Simulation summary

| Formula | Symmetry | Functional | Average net Bader charge per Ti atom [e] | Average net Bader charge per V atom [e] | Average net Bader charge per Au atom [e] |
|---|---|---|---|---|---|
| TiV2Au | P42/mmc | DFT-r2SCAN | 1.01 | 0.58 | -2.17 |